Calculated properties

RPBE//r²SCAN+rVV10 run on silicon (100)-(2×1) with a single fluorine on each dimer atom, etch step (*Si)2(*SiF)SiF + HF(g) → (*Si)2SiF2 + *SiHF (HF breaking the Si-Si dimer bond), 1.18 nm^2 surface supercell (remark: not checked against measurements) finished: adsorption energy E_ads prior to reaction, with negative values for exothermic adsorption = 0.07 eV, energy of the product relative to the separated reactants = -0.91 eV